{"formula": "amorphous SiO2 film surface with an areal OH density of 4.1/nm²", "case": "HfCl4 adsorbed on a full inhibitor layer of acetic acid (bound by AcOH + OH* → C2H3O2* + H2O; 3.4 per nm²), less one molecule per cell,, 1.45 nm² periodic slab, gas held at 10 Pa", "xc": "transition-state theory on rev-vdW-DF2//r2SCAN+rVV10", "remark": "not checked against measurements; one patch of a glass that a learned potential made; the slab has a lower form; with estimated vibrations", "log10 θ_mol,eq (fractional, non-reactive) at 250 °C": -3.9}
{"formula": "h-BN", "case": "N-H pair (N_B–H_i), at the measured lattice, charge +1, C3v symmetry, atom: the defect's N, with 1 H and 3 N as neighbours", "xc": "r2SCAN", "on-site IFC along the stiffest principal axis (rest of the lattice fixed) [eV/Å²]": 60.5, "intermediate principal value of the onsite force-constant tensor Φii (all other atoms clamped) [eV/Å²]": 39.3, "smallest eigenvalue of the on-site force-constant matrix with all other atoms held fixed [eV/Å²]": 39.1}
{"formula": "bcc Mo(110) / MnP-type PdSi(010) junction", "case": "sequence from the lowest layer up, 15:3 near-coincidence of surface cells, strains within 2.6%, 2° rotation between one crystal's close-packed rows and the next's", "xc": "LAK + Landauer transport", "remark": "the same calculation in r2SCAN missed its lab check on sharp joins of pure metals; an idealized interface; may not be converged", "RA product [fΩ m²]": 2.65, "⟨R⟩ for electrons impinging from the bottom Mo lead [%]": 78.4, "mean electron reflection probability, upper PdSi side [%]": 51.6, "specific Landauer conductance (per unit area) [×10¹⁵ S/m²]": 0.2448}
{"formula": "gaseous Al2(C5H12N2)(Me)4", "case": "from the crystal with space group P2/c, 2 formula units per primitive cell", "xc": "rev-vdW-DF2", "dipole moment [D]": 3.91, "lowest vibrational frequency in the harmonic approximation [cm⁻¹]": 59, "mean bond length ⟨d(Al–C)⟩ [Å]": 1.998, "mean bond length ⟨d(Al–N)⟩ [Å]": 2.072}